DFT results

With GGA-PBE, we obtain for V6CoNi [Pm-3] (+1% uniaxial strain along [001]) a calculated energy gap of 0.00 eV. Calculations on monoclinic NiPd2PtSi4 [#6] (+1% isotropic strain within the (001) plane) with GGA-PBE yield a calculated energy gap of 0.00 eV. With rVV10, we obtain for trigonal ordered AlTe0.25Se0.25S0.5 [#156] (under 6 GPa) a calculated energy gap of 0.16 eV. Calculations on monoclinic ordered GaTe0.25Se0.5S0.25 [#8] with GW (G₀W₀@PBE) yield a calculated energy gap of 0.89 eV. With DFT-LDA, we obtain for rhombohedral BrPZn2 [#160] (+2% isotropic strain within the (0001) plane) a calculated energy gap of 0.00 eV. With mBJ, we obtain for cubic LaNaO6Sn2 [#225] (under 10 GPa) a calculated energy gap of 3.21 eV. Calculations on 2H-AlN with r2SCAN+D4 yield a calculated energy gap of 5.00 eV. Measurements on it find a band gap of 6.2 eV (2H, direct). With vdW-DF, we obtain for ZrTiC [R3m] a calculated energy gap of 0.00 eV.